DFT results

When the (110) surface of monoclinic HfVO4 (C2/m) is calculated with r²SCAN, the surface energy σ is 0.9 J/m².
When the (11-23) surface of hexagonal Laves phase ZrAl2 is calculated with r²SCAN, the surface energy σ is 1.9 J/m².
We ran r2SCAN+rVV10 on the (310) surface of orthorhombic Cu2SiS3 (Cmc21) and found that its surface energy σ is 0.6 J/m².
When the (001) surface of tetragonal Ag2ZnSiTe4 (I-4) is calculated with r²SCAN (remark: may be polar), the surface energy σ is 0.4 J/m².
When the (201) surface of monoclinic CaY5 (Cm) is calculated with LDA, the surface energy σ is 1.0 J/m².
When the (118) surface of MnPd7As2 (I4/mmm) is calculated with r²SCAN, the surface energy σ is 1.2 J/m².
When the (211) surface of orthorhombic CNSOF5 (Pnma) is calculated with r2SCAN+rVV10, the surface energy σ is 0.1 J/m².
When the (2-21) surface of Hf3Ni7 (P-1) (no spin) is calculated with r²SCAN, the surface energy σ is 2.5 J/m².